Compound  Space group  System  Method  Remark  Result
Ge5SSe2Te2  Cm  -  MGGAC  -  m_e* 0.29 m₀
Ca2SrTeO6  R-3  -  r2SCAN meta-GGA  -  hole effective mass (harmonic mean over directions) 2.748 m₀
Ti3NbC2N2  I4/mmm  -  r2SCAN meta-GGA  -  phonon contribution to the basal-plane electrical resistivity at room temperature 21.27 μΩ cm; c-axis electron-phonon resistivity at room temperature 33.90 μΩ cm; electron-phonon interaction constant lambda 0.697; conduction-electron mean free path at room temperature 4.005 nm
Ta3Te4  P63/m  -  r2SCAN meta-GGA  without LO-TO splitting  top zone-centre optical mode 207 1/cm
Ge4CuSSe4  R3m  -  DFT (PBEsol)  -  volume per atom 21.0 Å³/atom
BiScOS2  Ima2  -  DFT (PBEsol)  doubtful  m_e* 0.24 m₀
Nb2Ni  C2/m  -  r2SCAN meta-GGA  -  volume per atom 15.4 Å³/atom
SnIrHf  F-43m  -  DFT (PBEsol)  -  formation energy per atom -0.69 eV/atom
Bi3Cd4Cs  P4/mmm  -  r2SCAN meta-GGA  -  volume per atom 34.4 Å³/atom
Cu4ScY3  P4/mmm  -  r²SCAN+SOC  -  volume per atom 19.8 Å³/atom
HfSr2Se4  I4/mmm  with the lattice vectors of Ba2HfSe4  HSE06 hybrid DFT  -  ⟨d_NN⟩ 2.773 Å; average of the 9 shortest interatomic distances from the Sr site 3.519 Å
Mo2W2Si7Ge  I4mm  -  r²SCAN+SOC  -  computed band gap 0.00 eV
Ga7P2As4Sb  R3m  -  r²SCAN+rVV10  doubtful: the gap is so narrow that the bands may be inverted  hole effective mass (harmonic mean over directions) 0.169 m₀
ZnRhV  P4/nmm  -3% biaxial strain parallel to (001)  PET-OMAD-S (machine-learned potential)  without LO-TO splitting  top zone-centre optical mode 330 1/cm
Ga2AuLa  R-3m  -  HSE06 hybrid DFT  -  formation energy per atom -0.72 eV/atom
GaCoPdSc  F-43m  -  r2SCAN meta-GGA  not the ground state  lowest zone-center optical phonon frequency (negative if imaginary) 154.0 1/cm